Simulation summary

[HSE06] zinc-blende GeSi (F-43m), Mn on Si's site, ordered model, neutral, 3 unpaired electrons (remark: rough, as its electronic state depends on the k-points): shortest Mn–Ge interatomic distance = 2.48 Å, radial force constant of the shortest Mn–Ge pair = 6.9 eV/Å², interatomic distance r between Mn and its 2nd–4th closest Ge atoms = 2.50 Å, Mn–Ge stretching force constant for the 2nd to 4th nearest Ge atoms = 5.2 eV/Å²